[PBE+D3(BJ)] Sc₂S₂Se [No. 164] (remark: doubtful): hole conductivity effective mass (directional harmonic mean) = 1.172 mₑ
[LAK] CdPbS₂ [No. 123]: calculated band gap = 0.00 eV
[LDA] SnPt2Se3S3, sheet (remark: doubtful): E_vac − E_CBM = 5.49 eV
[vdW-DF2] TaWMo₂Te₈ [No. 156]: density of electronic states g(E) within roughly 0.4 eV on either side of the Fermi level = 0.253 states/eV per atom
[GFN1-xTB (tight binding)] PtS2 [P-3m1], +2% uniaxial strain along [1-100]: elastic strain energy = -196.0 meV/atom, axial stress under uniaxial loading (tensile positive) = -2.423 GPa
[PBE] InGaScAlO6 [Cm], -0.75% biaxial strain in the (001) plane: calculated direct gap Eg,dir = 2.866 eV
[SevenNet-0 (machine-learned potential)] ZrTiGeSi₃ [No. 5], +2% (001) biaxial strain: elastic strain energy = 9.466 meV/atom, mean in-plane stress (negative in compression) = 4.531 GPa
[PET-OMAD-S (machine-learned potential)] SrCaPt3O8 [R3m], -2.4% uniaxial strain along [11-20]: cell volume per atom = 13.5 Å³ per atom
[PET-MAD-S 1.6+D3(BJ) (machine-learned potential)] ordered CsI₀.₅Br₀.₅ [No. 166]: cell volume per atom = 51.9 Å³ per atom
[PBE] VSe2, sheet: density of electronic states g(E) within roughly 0.2 eV on either side of the Fermi level = 0.477 states/eV per atom, degree of spin polarisation around EF = -9.93 %, average two-dimensional elastic modulus E2D = 65.80 N/m, largest atomic spin magnetic moment = 0.726 μ_B
[PBE] HfTiSi4 [Amm2], -3% biaxial strain in the (001) plane: density of electronic states g(E) within roughly 0.2 eV on either side of the Fermi level = 0.236 states/eV per atom, elastic strain energy = 28.39 meV/atom, mean in-plane stress (negative in compression) = -10.29 GPa
[B3LYP] NaCl-type SrO, at 5 GPa: calculated direct gap Eg,dir = 5.368 eV; vs expt.: SrO (NaCl type, Fm-3m) at ambient pressure: smallest direct gap 5.79 eV (single crystal, 2 K, direct gap at X point)
[LDA] Hf₆CN₅ [No. 164], under uniaxial strain of -0.5% in the [11̄00] direction: calculated band gap = 0.00 eV
[revPBE] elpasolite Rb₂KGaF₆ [No. 225]: cell volume per atom = 19.0 Å³ per atom
[PBE] SnGeSi₂O₈ [No. 143], at 2 GPa: calculated direct gap Eg,dir = 2.852 eV
[HSE06] ZnSnBr6, sheet, +2% biaxial strain in its plane: calculated direct gap Eg,dir = 3.225 eV